Simulation summary

* zinc-blende boron nitride, O–vacancy complex (ON–VB), charge 0, spin 1, about C3v symmetry, nucleus: N with 4 B at 1.56 to 1.58 Å, 2.46 Å from the atom with the most spin, mean of 6 alike: r2SCAN on HSE06 geometries (remark: in a test radical the isotropic part was over 25% off the all-electron value) isotropic ¹⁴N hyperfine coupling a 3.51 MHz, axial ¹⁴N hyperfine coupling b (A∥ = a + 2b) 1.24 MHz
* wurtzite AlN (space group P63mc), Ga on Al's site next to Li on Al's site, charge 0, spin 1, about Cs symmetry, nucleus: N with 3 Al at 1.89 to 1.92 Å and 1 Li at 2.21 Å, with the most spin: PBEsol on HSE06 geometries isotropic ¹⁴N hyperfine coupling a 6.44 MHz, axial ¹⁴N hyperfine coupling b (A∥ = a + 2b) 13.0 MHz, quadrupole coupling eQVzz/h of ¹⁴N 4.00 MHz, net spin on the atom (in its Voronoi cell) 0.571 electrons
* wurtzite GaN (space group P63mc), B on Ga's site next to Ca on Ga's site, charge 0, spin 1/2, about Cs symmetry, nucleus: N with 3 Ga at 1.96 Å, with the most spin: PBEsol on HSE06 geometries isotropic ¹⁴N hyperfine coupling a 19.9 MHz, axial ¹⁴N hyperfine coupling b (A∥ = a + 2b) 28.9 MHz, quadrupole coupling eQVzz/h of ¹⁴N 2.76 MHz, net spin on the atom (in its Voronoi cell) 0.640 electrons